Simulation summary

Crystal & Case & Functional & Remark & Result \\
\hline
α-cristobalite SiO2(101) with 4.9 Cl per nm² & etch step (*O)SiCl3 + HCl(g) + H2O(g) → *OH + H2O(g) + SiCl4(g) (HCl breaking the last Si-O back bond, with H2O as the proton's relay; once the site has reacted with 2 HCl), 1.63 nm² cell & RPBE//r2SCAN+rVV10 & not checked against measurements & coadsorption energy E_coads of both reactant molecules (negative = bound) 0.19 eV; ΔE (separated reactants → separated products) -0.55 eV; final-state energy relative to the separated reactants (products still adsorbed) -0.51 eV; product desorption energy (total for both gas molecules) -0.04 eV \\
amorphous Si₂N₂O with surface concentrations [NH₂] = 1.7 nm⁻², [OH] = 3.4 nm⁻² and [NH] = 3.4 nm⁻² & etch step (*NH)(*O)SiF2 + HF(g) + H2O(g) → (*NH)SiF3 + *OH + H2O(g) (HF breaking the Si-O back bond, with H2O as the proton's relay; once the site has reacted with 1 HF), at the Si initially bonded to F at 1.58 and 1.60 Å, O at 1.62 Å and N at 1.68 Å, breaking its 1.62 Å bond, 1.18 nm² cell & r2SCAN+rVV10 & not checked against measurements; one patch of a glass that a learned potential made; one site of one small amorphous model; the surface is metastable, as it has a lower form & coadsorption energy E_coads of both reactant molecules (negative = bound) -1.71 eV; energy of the separated products relative to the separated reactants for the best site found -0.74 eV \\